Ba₄Sc₂TaSnO₁₂ (I4/mmm, #139) by SevenNet-l3i5 (machine-learned potential) → bulk modulus B 131 GPa
gallium nitride, slab model of the (110) surface, about 8 Å thick, with Al for the outermost Ga by PBEsol → avg. NN distance rNN 1.990 angstrom, vertical distance between the top and bottom atoms 5.830 angstrom, nearest-neighbor distance between a substituted site and the rest of the film 1.933 angstrom
copper(I) hexafluoroantimonate (Fm-3m, #225) by LDA → electronic DOS in a window of about ±0.4 eV centered on the Fermi energy 0.389 states/eV per atom, spin polarization P close to the Fermi level -18.54 %, largest atomic spin magnetic moment 0.116 μB
SrHOCl (P6₃mc, #186), I_Cl, 1 in 8 by PBEsol → energy of substitution 1.2 eV
Sr₄Sb₂O (I4mm, #107) by PBEsol (remark: without LO-TO splitting) → top zone-centre optical mode 299 1/cm
TiVW₄N₆ (Pm, #6), Vac_N× (site 1 of 6), 24-atom cell by HSE06 → electronic DOS in a window of about ±0.4 eV centered on the Fermi energy 0.204 states/eV per atom
Zr₃Co₂Cu₃ (P-62m, #189) by MACE-MPA-0 (machine-learned potential) → volume 16 Å³/atom
ordered Ag₃In₀.₅Al₀.₅ (R-3, #148), In_Al×, 32-atom cell, from the pure elements by PBEsol → formation energy E_f 0.0 eV
HfPdSi (Pnma), Sc substituting for Hf, 1 in 8 by r²SCAN → calculated electronic gap between occupied and empty levels 0.000 eV
TiAu₂Al (Fm-3m, #225), Cu_Au, 1 in 16 by HSE06 → energy of substitution 0.3 eV
Pb2BiI (R-3m) by r²SCAN → unit-cell parameter a 4.716 angstrom, cell length c 23.49 angstrom, calculated density 8.262 g/cm³, avg. NN distance rNN 3.281 angstrom, average distance from I to its 6 nearest neighbors 3.519 angstrom
SnSSe (R3m, #160), V_Se× (site 1 of 2), 24-atom cell, from the pure elements by HSE06 (remark: doubtful: it includes the strain energy of another functional's geometry) → formation energy E_f 1.2 eV
Zr₂N₂O (C2/m, #12), V_Zr× (5-fold site), 30-atom cell, from the pure elements by PBEsol → formation energy E_f 10.2 eV
Zr₃TiWSi₃ (P-6c2, #188), Zrᵢ×, 32-atom cell by revTPSS → electronic DOS in a window of about ±0.4 eV centered on the Fermi energy 0.574 states/eV per atom
Pt3Si (C2/m), (010) surface, 7.8 Å film by r2SCAN+SOC (remark: doubtful: it includes the strain energy of another functional's geometry) → surface energy σ 1.8 J/m2
Ti₃Rh₄Pd (P4/mmm, #123) by r²SCAN → unit-cell parameter a 4.194 angstrom, cell length c 6.671 angstrom, calculated density 9.365 g/cm³, avg. NN distance rNN 2.638 angstrom, average distance from Pd to its 12 nearest neighbors 2.834 angstrom